{"compound": "(314̄2) twin boundary in rhenium with the hexagonal close-packed structure", "method": "GGA-PBEsol", "remark": "the same calculation in r2SCAN missed its lab check; may depend on the cell's size", "grain boundary energy [J/m²]": 1.953}
{"compound": "clean a-InGaZnO₄ slab", "system": "surface Zn atom (bonded to 3 O, and to Cl of the adsorbate; 1.7 Å below the adsorbate-free surface's top heavy atom) beside intact adsorbed HfCl4, surface coverage 0.86 nm⁻²", "method": "r2SCAN+rVV10", "remark": "one small patch, and a learned potential made the glass", "shortest bond length Zn-O [Å]": 1.92, "longest bond length Zn-O [Å]": 2.00, "bond length Zn-Cl (to the adsorbate) [Å]": 2.30}
{"compound": "adsorbed BC on Al/Ni-terminated NiAl(110)", "method": "r2SCAN+rVV10//rev-vdW-DF2", "remark": "the same calculation in rev-vdW-DF2 missed its lab check", "formation energy (against BH3(g), CH4(g) and H2(g)) [eV]": 1.73}
{"compound": "InMe3 adsorbed on fluorinated bixbyite In2O3(111), with 10.1 F per nm²", "system": "coverage 0.56 per nm², reacted: split into InC2H6 (on F and O) and CH3 (on O), 1 In-C bond opened", "method": "RPBE-D3//r2SCAN+rVV10", "remark": "not checked against measurements; electrons probably enter the slab's conduction band, so it's sensitive to the cell and method; one of several forms of this termination; other products may be lower", "reactive adsorption energy from the gas (negative if exothermic) [eV]": -2.24}
{"compound": "splitting of adsorbed RuF into ruthenium and fluorine adatoms on the (0001) face of ruthenium already covered with 23.6 boron atoms per square nanometer", "system": "1.02 nm² of surface per periodic cell", "method": "r2SCAN+rVV10//rev-vdW-DF2", "remark": "the same calculation in rev-vdW-DF2 missed its lab check on clean surfaces' barriers; the layer has a lower arrangement that the search missed; the search may have missed a lower arrangement of the layer; only an estimate, as no saddle converged", "activation barrier from the adsorbed reactant [eV]": 0.05, "energy of the transition state less that on the clean surface, both relative to the gas [eV]": -2.26}
{"compound": "bare Si(100), with buckled dimers (p(2×2))", "system": "surface Si atom (bonded to 3 Si, and to N of the adsorbate; 0.5 Å below the adsorbate-free surface's top heavy atom) beside intact adsorbed NH3, coverage 0.85 per nm²", "method": "r2SCAN+rVV10", "shortest bond length Si-Si [Å]": 2.35, "longest bond length Si-Si [Å]": 2.41, "bond length Si-N (to the adsorbate) [Å]": 1.95}
{"compound": "bare monoclinic HfO2(001)", "system": "surface Hf atom (bonded to 6 O; 0.8 Å below the adsorbate-free surface's top heavy atom) beside reacted HF (split into F (on Hf) and H (on O)), coverage 0.95 per nm²", "method": "r2SCAN on r2SCAN+rVV10 geometries", "remark": "the surface is metastable, as it has a lower form; other products may be lower", "Bader charge of Hf (ground state) [e]": 2.65, "Bader charge of Hf (with the core hole, counting its charge) [e]": 2.79}
{"compound": "amorphous SiO2 with 4.1 OH per nm²", "system": "tricarbonyl(cycloheptatriene)molybdenum adsorbed on a full inhibitor layer of trimethoxy(propyl)silane (bound by Si(nPr)(OMe)3 + H* → SiC5H13O2* + CH4O; 2.8 per nm²), less one molecule per cell,, 1.45 nm² cell", "method": "transition-state theory on r2SCAN+rVV10", "remark": "not checked against measurements; one patch of a glass that a learned potential made; the slab has a lower form; with estimated vibrations", "Arrhenius activation energy of molecular desorption (250 °C) [eV]": 0.84, "log10 of the prefactor of molecular desorption in s⁻¹ (250 °C)": 17.9, "log10 of the rate constant of molecular desorption in s⁻¹ (150 °C)": 7.9, "log10 of the rate constant of molecular desorption in s⁻¹ (250 °C)": 9.9, "log10 of the rate constant of molecular desorption in s⁻¹ (350 °C)": 11.2}